First-principles data

## a free-standing (0001) film of 6 cation layers cut from hexagonal (P-3m1) La2O3, indexed on a 3.9 × 3.9 × 6.1 Å cell, 2×2 cell, bare, doped with 1 Hf for La and 1 N for O per 53 Å² cell, dopants in the second cation layer
one-shot HSE06 on r2SCAN+rVV10 orbitals and geometries results
remark: the same calculation in r2SCAN+rVV10 missed its lab check
segregation energy from the film's middle (negative if favorable): -0.301 eV per Hf